InGaZnO4 in #10, fluorine interstitial defect adjacent to indium-site hafnium, an ordered alloy
functional: HSE06
remark: the host may rearrange around Hf_In–F_i(+1); Hf_In–F_i can rearrange into a lower defect
transition level above valence band (+1/0): 0.75 eV
transition level below conduction band (+1/0): 2.23 eV

alpha-Bi2O3, oxygen-site chlorine, site 4e at 0.27 0.55 0.37
functional: r2SCAN with HSE06 band edges
remark: further charges may be stable
transition level above valence band (+1/-1): 2.73 eV
transition level below conduction band (+1/-1): 0.64 eV

o-HfO2 in #29, hafnium-site zirconium adjacent to hafnium-site magnesium
functional: HSE06
remark: the host may rearrange around Mg_Hf–Zr_Hf(+1); shallow levels aren't counted
highest stable charge: 1 e

Ba2GeS4 in Pnma, (010) surface, ending in S over Ba2GeS2, from the bulk band edges
functional: HSE06
electron affinity: 2.92 eV

wurtzite GaN in P63mc, C on N's site
functional: r2SCAN with HSE06 band edges
emission width at 300 K (electron capture at charge 0): 0.38 eV

Sc3MgRh2 in P4/mmm, (101) surface, ending in Rh over Sc
functional: r²SCAN
tensile surface stress averaged over directions: 0.9 N/m

Ca2NbMoO6 in #12, (11-1) slab, terminated by O over NbMoO2, from the bulk band edges
functional: r2SCAN+U
electron affinity: 2.37 eV

B1 SrSe, lithium interstitial defect, in the growth that favours it most
functional: r2SCAN+rVV10 with HSE06 band edges
formation energy with Fermi level in mid gap: -0.30 eV

corundum Al2O3, arsenic interstitial migration, -1 charge state
functional: r²SCAN
remark: this method missed its lab check
migration barrier (in all three dimensions): 1.33 eV

zircon-type HfSiO4, tungsten interstitial migration, +6 charge state
functional: HSE06
migration barrier (along [0 0 1]): 1.44 eV

AlAs, antimony interstitial migration, +1 charge state
functional: RPA+ on r2SCAN's orbitals
remark: r2SCAN's gap at that k-point is only 0.28 eV in one structure, and the RPA is unsure at small gaps
migration barrier (in all three dimensions): 1.02 eV

CuMnO2 in C2/m
functional: r2SCAN+U
nearest neighbours (Cu–O): 1.82 Å
nearest neighbours (Mn–O): 1.94 Å